TaVMn2Ir2Al2 [P-4m2], neutral Mn-on-V antisite, 32-atom cell by DFT-r2SCAN (remark: doubtful) => mean outward relaxation of the nearest neighbours around the defect 0.008 Å, greatest distance moved by any host atom 0.027 Å
L12 Fe3Ge, Cu substitutional on Ge (Cu_Ge), substituted fraction x = 1/8 by SOGGA => mean density of states in a window of roughly ±0.4 eV centred on EF 0.782 states/eV per atom, spin polarization near EF -46.03 %, maximum spin magnetic moment on a single atom 2.282 μ_B